RPBE//rev-vdW-DF2 predicts that atomic Ru adsorbed on Ru(0001) precovered with 9.8 CO per nm² (periodic surface cell of 1.02 square nanometres) (remark: the same calculation in rev-vdW-DF2 missed its lab check on clean surfaces) has a formation energy (against Ru(s)) of 1.65 eV and a change in adsorption energy from the clean surface (positive if weaker) of 0.42 eV.
optB88-vdW//rev-vdW-DF2 gives Mo adatom bearing a cyclic C(CHCH₃)CHCHCHCHCH ligand on Mo(321) (remark: the same calculation in rev-vdW-DF2 missed its lab check) a formation energy (against Mo(s), CH4(g) and H2(g)) of 5.44 eV.